DFT results

compound, symmetry, functional, remark, formation energy [eV per atom]
trigonal In6P2AsSb3, "P3m1, trigonal", r²SCAN, -, -0.25
orthorhombic TlAlPAs, "Pmm2, orthorhombic", MACE-MPA-0 (machine-learned potential), -, -0.15
rhombohedral KReBr6, "R-3, rhombohedral", r²SCAN, -, -0.90
orthorhombic Ca2Al3Ga5, "C222, orthorhombic", PET-OMAD-S (machine-learned potential), -, -0.37
cubic Nb6AlPb, "Pm-3, cubic", HSE06, -, -0.13
rhombohedral Pd3WSe5, "R3, rhombohedral", r²SCAN-L, -, -0.04
monoclinic RuAu2O2F4, "C2/m, monoclinic", PBEsol, -, -0.83
cubic BaAsO3, "Fm-3m, cubic", rSCAN, doubtful: it includes the strain energy of another functional's geometry, -2.07
tetragonal In8N7Sb, "P-4m2, tetragonal", optB88-vdW, doubtful: it includes the strain energy of another functional's geometry, 0.14
hexagonal AlB5N4P2, "P-6m2, hexagonal", MS-B86bl, doubtful: it includes the strain energy of another functional's geometry, 0.02
rhombohedral Ni7Co, "R-3m, rhombohedral", BEEF-vdW, -, 0.09
tetragonal Rh5InAl4, "P4/mmm, tetragonal", HSE06, doubtful: it includes the strain energy of another functional's geometry, -1.22